Computed values

Q: What does PET-OMat-S (machine-learned potential) give for Ti3Ru in Immm?
A: The average volume per atom is 15.8 A^3/atom.